Computed values

a-SiO2 (4.1 OH/nm²), N atom (in C4H12N, which has no bond to the surface; bonded to 2 H and 2 C; donating 2 H bonds to O) of reacted HNEt2 (turned into C4H12N (with H from the slab, with no bond to the surface)), 0.69 nm⁻² coverage by PBEsol ΔSCF on r2SCAN+rVV10 geometries (remark: not checked against measurements; one small patch, and a learned potential made the glass; the surface is metastable, as it has a lower form; other products may be lower) → core-level N 1s binding-energy shift (relative to N bonded to H and 2 C in gaseous HNEt2) 2.58 eV
beta-silicon nitride, Ti-for-Si substitution (TiSi), charge 0, atom: N with 2 Si at 1.71 Å and 1 Ti at 1.88 Å, 1.9 Å from the defect by HSE06 ΔSCF on r2SCAN geometries (remark: such values missed their lab check) → ΔEB(N 1s) relative to the same site in the perfect lattice -0.57 eV, N 1s binding energy minus its site-averaged value in the defect-free lattice -0.88 eV
(2×2)-O/Ru(0001) (0.25 ML, hcp hollow), N atom (bonded to 3 C and Al) of intact adsorbed AlH3(NMe3), 0.99 nm⁻² coverage by RPBE ΔSCF on r2SCAN+rVV10 geometries (remark: not checked against measurements; at best metastable, as a reacted form is lower; the hole is probably overscreened in this small cell) → core-level N 1s binding-energy shift (relative to N bonded to 3 C and Al in gaseous AlH3(NMe3), after adding the adsorbate-free surface's work function) -1.21 eV
bare (-111) surface of monoclinic HfO2, N atom (bonded to 2 C and Si, and to Hf of the surface) of intact adsorbed SiMe3(NMe2), 0.76 nm⁻² coverage by PBEsol ΔSCF on r2SCAN+rVV10 geometries (remark: not checked against measurements) → N 1s BE shift referenced to N attached to 2 C and one Si in TMSDMA vapor 0.61 eV